r2SCAN predicts that cesium zinc antimonide (CsZnSb) in P6$_3$/mmc, No. 194 has a reciprocal of the direction-averaged inverse hole effective mass of 0.114 m_0.

PBEsol gives Na2BeS2 in Ibam a reciprocal of the direction-averaged inverse hole effective mass of 2.147 m_0, a G$_{VRH}$ of 21.07 GPa, a Young's modulus (Voigt–Reuss–Hill average) of 53.76 GPa, a Poisson's ratio from the Hill-averaged bulk and shear moduli of 0.276, a speed of sound (longitudinal, polycrystalline) of 5.590 km/s and a v$_t$ (polycrystal) of 3.110 km/s.

MACE-MPA-0 (machine-learned potential) gives Na2TeO4 in I4/mmm a ΔH$_f$ of -1.49 eV per atom. When Na2TeO4 (phase not stated) is measured, the formation enthalpy is -313 kcal/mol (298 K).

HSE06 predicts that nickel platinum fluoride (NiPtF$_6$) in R$\bar{3}$, No. 148 has a calculated E$_g$ of 4.44 eV.

PBEsol predicts that Lu3AlC2F4 in Cm has a ΔH$_f$ of -2.21 eV per atom.

PBEsol predicts that AlBPSb in P3m1, No. 156 (+1% biaxial strain parallel to (0001)) has a mean atomic volume of 19.6 A^3/atom.

MGGAC predicts that ScZr2MgN in P4/mmm (+1.6% biaxial strain in the (001) plane) has a density of states N(E) averaged over approximately E$_F$ ± 0.2 eV of 0.455 states/eV per atom.

r2SCAN gives BeZn4Se3Te2 in Imm2 a calculated direct gap E$_g$,dir of 1.738 eV.

MACE-MPA-0 (machine-learned potential) gives PbSnCd$_2$Ge$_2$P$_2$As$_2$ in P1, No. 1 (-0.8% biaxial strain parallel to (100)) (remark: without LO-TO splitting) a maximum zone-center phonon frequency (no LO-TO splitting) of 284 cm-1.

HSE06 predicts that CaZn$_2$Al$_2$ intermetallic in P4/mmm, No. 123 has a ΔH$_f$ of -0.25 eV per atom.

sX-LDA gives magnesium zirconium nitride (MgZrN$_2$) in R$\bar{3}$m, No. 166 (pressure: 5 GPa) a calculated E$_g$ of 1.71 eV.

HSE06 gives La$_2$Y$_2$ON$_3$ in Pm, No. 6 an elastic Debye temperature θ$_D$ of 491.0 K.

PET-MAD-S 1.6 (machine-learned potential) gives TiRuAl$_2$ intermetallic in F$\bar{4}$3m, No. 216 a lowest Γ-point phonon frequency excluding acoustic modes (imaginary reported as negative) of 173.8 cm-1.

PET-MAD-S 1.6+D3(BJ) (machine-learned potential) predicts that potassium indium hydride (K$_2$InH$_5$) in P4/mmm, No. 123 has a lowest Γ-point phonon frequency excluding acoustic modes (imaginary reported as negative) of 77.83 cm-1.

PBEsol gives beryllium zinc selenide (BeZn$_4$Se$_5$) in R3m, No. 160 (remark: without LO-TO splitting) a maximum zone-center phonon frequency (no LO-TO splitting) of 522 cm-1.

PBEsol gives GaInCuAuTeSe$_3$ in P1, No. 1 a mean atomic volume of 25.4 A^3/atom.

r2SCAN predicts that MgB$_2$SeS$_3$ in Cm, No. 8 (+0.75% biaxial strain parallel to (100)) (remark: without LO-TO splitting) has a maximum zone-center phonon frequency (no LO-TO splitting) of 769 cm-1.

HSE06 predicts that Co$_2$PtNiAl$_2$ intermetallic in P$\bar{4}$m2, No. 115 (remark: doubtful) has a mean atomic volume of 15.2 A^3/atom.

r2SCAN predicts that La$_2$CN$_2$O$_2$ in P$\bar{3}$m1, No. 164 has a calculated direct gap E$_g$,dir of 4.204 eV.

HSE06 predicts that Ba$_4$TeO$_3$ in Pm$\bar{3}$m, No. 221 (remark: doubtful: it includes the strain energy of another functional's geometry) has an energy relative to the composition-weighted average of BaO and BaTe in their Fm$\bar{3}$m forms of 549.6 meV/atom.

PET-MAD-S 1.6 (machine-learned potential) gives Hf$_2$Ta$_2$GeSi in P4mm, No. 99 (remark: without LO-TO splitting) a maximum zone-center phonon frequency (no LO-TO splitting) of 387 cm-1.

TASK predicts that ordered Cd$_{0.8}$Zn$_{0.2}$Te in R3m, No. 160 has a reciprocal of the direction-averaged inverse hole effective mass of 0.285 m_0.

EV93 predicts that ordered Mg$_{0.6}$Zn$_{0.4}$Se in I$\bar{4}$m2, No. 119 has a direction-averaged optical dielectric constant of 4.973, a long-wavelength index of refraction (isotropic average) of 2.230 and a birefringence (n$_e$ − n$_o$) of -0.033.

vdW-DF-cx predicts that barium copper selenide (Ba$_2$Cu$_3$Se$_5$) in Cmmm, No. 65 has a calculated E$_g$ of 0.00 eV.

r2SCAN predicts that barium strontium calcium sulfide (BaSr$_2$CaS$_4$) in Cmmm, No. 65 has a direction-averaged optical dielectric constant of 4.418 and a long-wavelength index of refraction (isotropic average) of 2.102.

PBEsol predicts that barium magnesium oxide (BaMgO$_2$) in P4/nmm, No. 129 has a static dielectric constant κ of 22.3.

PBEsol predicts that HfGe2 in Cmcm (-0.75% biaxial strain in the (001) plane) (remark: without LO-TO splitting) has a maximum zone-center phonon frequency (no LO-TO splitting) of 242 cm-1.

SevenNet-l3i5 (machine-learned potential) gives WMoIrCo intermetallic in Pmmm, No. 47 a bulk modulus B of 291 GPa.

MACE-MPA-0+D3(BJ) (machine-learned potential) gives indium gallium oxide (InGaO$_3$) in Cmc2$_1$, No. 36 (under uniaxial strain of -1.5% in the [100] direction) (remark: without LO-TO splitting) a maximum zone-center phonon frequency (no LO-TO splitting) of 675 cm-1.

LDA predicts that MgAu$_2$Sn intermetallic in P4/mmm, No. 123 has a mean atomic volume of 18.3 A^3/atom.

HSE06 predicts that Au2Tl2I3Br5 in P1 (+3% biaxial strain in the (001) plane, other dimensions held) has a calculated direct gap E$_g$,dir of 1.416 eV.

r2SCAN gives indium gallium aluminum oxide (In$_5$GaAl$_2$O$_{12}$) in P1, No. 1 (+3% (100) biaxial strain, out-of-plane dimension fixed) a lowest Γ-point phonon frequency excluding acoustic modes (imaginary reported as negative) of 94.30 cm-1, a direction-averaged optical dielectric constant of 4.109 and a long-wavelength index of refraction (isotropic average) of 2.027.